rev-vdW-DF2 run on α-cristobalite SiO2(101) with 4.9 single silanols per nm², band of the torsion of OH bonded to Si (one mode per cell) at the reacting site after the step Hf-O-H* + AlMe3 → Hf-O-AlMe2* + CH4 (earlier: HfCl4 binds at O-H and loses Cl as HCl, then H2O replaces the grafted group's Cl with OH, releasing HCl (three times)), 1.6 nm² cell (remark: not checked against measurements; the product may have lower forms) finished: infrared intensity per cell for polarization perpendicular to the surface = 19 km/mol
r²SCAN + T-matrix and Boltzmann transport run on monoclinic HfO2, Cu_{Hf} center, charge state -2, 1 unpaired electron, off-centre Cu, no phonon scattering by free carriers, 1×10^20 cm^-3 defects, averaged over crystal directions (remark: this method missed its lab check on dopants that give free carriers; the defect's scattering is probably a little low; leaves out scattering by the defect's spin or reorientation; the host's anharmonic force constants fit less well than usual) finished: suppression of the phonon thermal conductivity at room temperature = 21 %, added lattice thermal resistivity Δ(1/κL) at room temperature = 21 m K/kW